Calculated properties

According to rev-vdW-DF2//r²SCAN+rVV10, the etch step CF3I(g) → CF2 (on 1 Al) + F (on 1 Al) + I (on 1 Al), where the CF2 is held only through its F, with no bond from its C to the surface (CF3I breaking its C-I bond) on bare AlN(10-10) (0.93 nm² cell) (remark: not checked against measurements) has a binding energy of the reactant to the surface (negative if bound) of -1.11 eV.
At the r²SCAN level, Ru-site Nb in amorphous Ru80P20 (average over sites) (remark: not checked against measurements; a learned potential made the glass; sites were chosen for an easy hop of the host's atom) shows a binding energy of the solute–V_Ru pair at neighbouring sites (positive = bound) of 0.23 eV and a migration barrier into a neighboring Ru vacancy of 0.48 eV.
According to CCSD(T)//ωB97X-D3(BJ), the gas-phase dissociative ionization e⁻ + PMe2(NEt2) → PMe(NEt2) + CH3⁺ + 2 e⁻ (remark: not checked against measurements) has a thermochemical reaction threshold ΔE(0 K) of 12.73 eV.
According to r²SCAN ΔSCF, an In atom (neighbours O at 2.05, 2.22, 2.22, 2.23 and 2.60 Å; H at 1.88 Å; nearest metal In at 3.18 Å; 1.88 Å from the defect) at an O vacancy holding one H (charge +1; as H on metal; the missing O was bonded to 3 In and 1 Zn; nearest metals In at 2.1 Å, In at 2.2 Å, In at 2.5 Å, Zn at 2.7 Å and In at 3.6 Å) in indium zinc oxide (amorphous, 2 In per 1 Zn) (remark: not checked against measurements; a learned potential made the glass; includes a lasting rearrangement of the glass; without the cell's charged background, about 0.2 eV higher per unit of positive charge) has a core-electron binding energy shift ΔCEBE of In 3d from the In mean in the defect-free film of 0.18 eV.
According to r²SCAN+rVV10, the band of the Ge-H stretch of GeH bonded to three Ge (5 modes per cell) at the reacting site before the step Ge-H* + MoO2Cl2 → Ge-MoO2Cl* + HCl on Ge(111), with one H on each top Ge atom (1.2 nm² cell) (remark: not checked against measurements) has a surface-normal component of the infrared intensity per cell of 130 km/mol.
According to r²SCAN on r²SCAN+rVV10 geometries, the reaction Si-O + H2 → Si-H + H-O of one molecule with one Si-O bond in amorphous phase of MgSiO3 (one scissile bond (1.65 Å, chosen for a low TS), attacked Si center bound to 4 O, leaving-group O to 1 Si and 2 Mg at 93° and 113° to the scissile bond) (remark: the same calculation in r2SCAN+rVV10 missed its lab check on reaction energies; a learned potential made the glass; other bonds change too; the search is unsure in glasses with a metal) has a Δ_rE relative to the infinitely separated molecule and glass, negative if exoergic of 1.20 eV.
At the RPBE//r²SCAN+rVV10 level, initially bare cubic TaN(100), after replacing 10.4 N per nm² by 2 O each (0.77 nm² cell) (remark: a rebuilt layer, which a real surface needn't reach; r2SCAN+rVV10's magnetism here may be an artefact; the slab may be too thin; the starting surface has a lower form) shows a Φ of 5.11 eV and a work function change relative to the unmodified surface of 2.16 eV.
According to HSE06 (partly with r²SCAN force constants) + T-matrix and Boltzmann transport, rhodium incorporated on the zinc sublattice in wurtzite ZnO in P63mc (neutral defect with 3 unpaired electrons, concentration 1 × 10²⁰ cm⁻³) (remark: the same calculation in r2SCAN missed its lab check; leaves out scattering by the defect's spin or reorientation) has a mean defect scattering rate of 1.5 THz phonons of 5.7 ns⁻¹, a mean defect scattering rate of 2 THz phonons of 96 ns⁻¹, a mean defect scattering rate of 3 THz phonons of 34 ns⁻¹ and a mean defect scattering rate of 4 THz phonons of 36 ns⁻¹.